KCu2Te2 (I4/mmm, tetragonal)
functional: phonons alone in r2SCAN, at 300 K
r2SCAN electron mean free path at 300 K: 8.4 nm

LiPdGa2 (Fm-3m)
functional: phonons alone in r2SCAN, at 300 K
r2SCAN electron mean free path at 300 K: 11.1 nm

Mg2Ni9Ga8 (I4/m, tetragonal)
functional: phonons alone in r2SCAN, at 300 K
r2SCAN electron mean free path at 300 K: 7.0 nm

SrCu9Au4 (I4/mcm, tetragonal)
functional: phonons alone in r2SCAN, at 300 K
r2SCAN electron mean free path at 300 K: 17.8 nm